With DFT-HSE06, we obtain for the (101) surface of Mn2GeSe4 (I-42m) (15.2 Å film) (remark: not the ground state; doubtful: this k-mesh is coarse for a metal) an electron affinity of 4.52 eV. With WC, we obtain for the (100) Ba<sub>2</sub>SrB<sub>2</sub>O<sub>6</sub> surface (C2/m) (8.5 Å slab) an electron affinity of 1.01 eV. With BEEF-vdW, we obtain for the (11-20) Hg<sub>2</sub>Zn<sub>3</sub>Se<sub>2</sub>Te<sub>3</sub> surface (R3m) (8.6 Å slab) an electron affinity of 4.47 eV. With HISS, we obtain for a slab model of the (100) surface of barium thioaluminate (around 8 Å in thickness, indices relative to the ordered structure's axes) an electron affinity of 2.40 eV. With HISS, we obtain for the (100) Cs<sub>2</sub>GeCl<sub>5</sub>Br surface (I4mm) (14.7 Å slab) an electron affinity of 4.24 eV. Calculations on an isolated sheet of Hf<sub>3</sub>S<sub>4</sub>Se<sub>2</sub> with TM yield an electron affinity of 4.95 eV. Calculations on the (11-20) surface of Mg3N2 (R-3c) (5.4 Å film) with r2SCAN+D3(BJ) yield an electron affinity of 2.35 eV. With DFT (LDA), we obtain for a free-standing 2D crystal of ordered MoS0.5Se0.5Te (Cm, No. 8) (1 layer thick) (remark: doubtful) an electron affinity of 4.08 eV. Calculations on the (010) Ba<sub>2</sub>SrIn<sub>2</sub>As<sub>4</sub> surface (C2/m) (6.5 Å slab) with DFT-HSE06 yield an electron affinity of 2.96 eV. Calculations on the (11-20) surface plane of Ba2AuN (R-3m) (slab thickness = 18.0 Å) with DFT-PBEsol yield an electron affinity of 2.13 eV. Calculations on the (110) Ba<sub>2</sub>Ti<sub>3</sub>Se<sub>8</sub> surface (C2/m) (13.2 Å slab) with TASK yield an electron affinity of 3.33 eV. With DFT-r2SCAN, we obtain for the (11-20) Ga<sub>4</sub>NP<sub>2</sub>Sb surface (P3m1) (9.5 Å slab) an electron affinity of 3.84 eV. Calculations on the (001) ullmannite-type IrSbSe surface (9.3 Å slab) with DFT-HSE06 yield an electron affinity of 4.52 eV. With DFT-HSE06, we obtain for the (010) BaSn<sub>2</sub>Te<sub>3</sub> surface (P-1) (14.0 Å slab) an electron affinity of 4.37 eV. Calculations on the (11-20) InAlSbAs surface (P3m1) (13.0 Å slab) with DFT-PBEsol yield an electron affinity of 4.14 eV. With r2SCAN+rVV10, we obtain for an isolated sheet of SnGeO<sub>3</sub> (R-3) (2 monolayers) an electron affinity of 2.66 eV.